Calculations on a shorted Hf₀.₅Zr₀.₅O₂-based FeCAP (Pca21 phase, (111) orientation) with Pt(111) electrodes (6 cation planes thick, ordered alloy, fcc Pt strained to fit the film, abrupt single-domain model, polarization counted from cubic fluorite, polarized from bottom to top, with one O vacancy just above cation plane 4 from the bottom (by its place in the cubic fluorite), on a site that is fourfold in the bulk, one per 45 Å², neutral cell) with PBEsol on r2SCAN+rVV10 geometries (remark: not checked against measurements; an electrode reconstructed; includes a change in the film far from the defect) yield a vacancy formation energy (relative to O2 at 0 K, uncorrected) of 5.69 eV.